Calculated properties

film of hexagonal Zn(0001) on tetragonal SnO$_2$(110)
functional: r²SCAN+rVV10
remark: this method failed a lab check: work of separation
work per unit area to separate the interface into two free surfaces: 1.12 J m-2

F-43m YNiSb(110) on P-4m2 Ga2AsP(112) [zincblende (110)]
functional: r²SCAN+rVV10 with HSE06 band edges
valence-band edge of the film above that of the substrate: 0.50 eV
conduction-band edge of the film above that of the substrate: -0.86 eV